Simulation summary

Compound, Symmetry, System, Theory, Remark, Surface energy [J/m2]
Sr₂HfTiO₆(2 0 1) surface, P2₁/c, -, r2SCAN, -, 1.40
Ca₂Pt(1 0 2) surface, Pnma, -, r2SCAN, -, 0.71
Ag₂BeSiS₄(1 0 0) surface, I-4, -, r2SCAN, -, 0.61
HfZr₂N₄(2 1 1) surface, I-42d, -, r2SCAN, -, 2.06
ZrWC₂(20-23) surface, P6₃/mmc, -, r2SCAN, -, 2.67
WNiPt(1 0 0) surface, Ama2, spin polarisation off, r2SCAN, -, 2.28
VReFeSi(1 1 1) surface, F-43m, spin polarisation off, r2SCAN, -, 3.32
ordered Hf₀.₂₅Zr₀.₇₅O₂(1 1 0) surface, P-42m, -, r2SCAN, -, 1.62
MgMo5Zn4Ga10, I4/m, (312) surface, r2SCAN, -, 1.64
SrO(21-30) surface, P6₃/mmc, -, r2SCAN, -, 1.01
Ac₂IrN₃(0 0 1) surface, Immm, -, r²SCAN+rVV10, -, 1.31
Fe₂Ga₅N₇(0 1 0) surface, Imm2, -, r2SCAN, -, 1.84
Mg₂RhHfTaO₈(3 1 -1) surface, C2, -, r2SCAN, may be polar, 1.16
W₆OBr₃Cl₇(0001) surface, R32, -, r²SCAN+rVV10, may be polar, 1.40
Al4As2S3, Cmc21, (100) surface, r²SCAN+rVV10, -, 0.77
Ga₃₂As₈P₂₃N(1 0 2) surface, I-42m, -, r2SCAN, -, 1.04
MgVO2, P2/m, (113) surface, r2SCAN, may be polar, 1.26
Tl₃Sc₅O₁₂(1 1 1) surface, P1, -, r2SCAN, -, 0.87
Rb₇Ce₃GdMnS₁₂(1 0 -2) surface, C2, -, r²SCAN+rVV10, -, 0.43
L12 Cu₃Au(1 0 0) surface, Pm-3m, -, r2SCAN, -, 1.54
MgCd₂BeS₄(1 1 0) surface, Pmn2₁, -, r2SCAN, -, 0.45
spinel LiTi₂O₄(3 1 0) surface, Fd-3m, -, r2SCAN, -, 1.31
Na₃La₈CuNb₄O₂₄(1 1 1) surface, P-1, -, r2SCAN, may be polar, 1.04
Mg₄NbV₄P₁₅O₄₈(1 0 -1) surface, P1, -, r²SCAN+U, perhaps lowered by a distortion, 0.84
Ca₃(PO₄)₂(0001) surface, R-3m, -, r2SCAN, -, 0.75
Cs₃RbPtTe(0 2 1) surface, Pmn2₁, -, r²SCAN+rVV10, -, 0.33
FePd(1 0 1) surface, P4/nmm, -, r2SCAN, -, 1.88
KGaO₂(0 1 0) surface, Pbca, -, r2SCAN, -, 1.11
Zr₁₀Te₁₁(0001) surface, R3m, -, r2SCAN, -, 0.07
Ti₂RuBe(0 0 1) surface, P4/mmm, -, r2SCAN, -, 2.57
LiAlZr₆I₁₂(10-10) surface, R-3, -, r²SCAN+rVV10, -, 0.28
YHf₂ZrN₄(10-11) surface, P6₃/mmc, -, r2SCAN, -, 2.12